First-principles data

| crystal | case | functional | remark | result |
|---|---|---|---|---|
| Fe₂NiSe₄ | film with its surfaces parallel to the (001) planes, around 10 Å in thickness | r²SCAN | doubtful | average DOS within approximately ±0.2 eV of the Fermi level 0.635 states/eV per atom; spin polarisation near the Fermi level -24.79 %; largest atomic spin magnetic moment 2.910 Bohr magnetons |
| PdMgCa | film with its surfaces parallel to the (100) planes, approx. thickness 14 Å, Sn instead of the outermost Mg | HSE06 | doubtful | average DOS within approximately ±0.2 eV of the Fermi level 0.370 states/eV per atom |